compound	system	functional	remark	net spin within the atom's Voronoi cell [electrons]
silicon-I	V_Si-S_Si, charge -1, spin 1/2, about Cs symmetry, nucleus: Si with 4 Si at 2.36 to 2.38 Å, 6.24 Å from the atom with the most spin, mean of 2 alike	r²SCAN on HSE06 geometries	sensitive to the k-mesh	0.016